Simulation summary

At the r2SCAN+rVV10 level, the etch step F(g) → F (on the site's own Si), with the surface's Si-Si parted (the first reaction of F• near the Si-Si dimer bond of (*Si)2(*SiF)SiF; biaxially strained by -2%) on Si(100)-(2×1), with one F on each dimer atom (1.14 nm² cell) (remark: this method missed its lab check on barriers; a barrierless path may exist; another bond may react more easily; semilocal DFT tends to lower or remove radicals' barriers; the etchant has already bound at the start; the saddle covers only part of the step; the saddle may be that of another motion) shows a reverse barrier of 0.68 eV.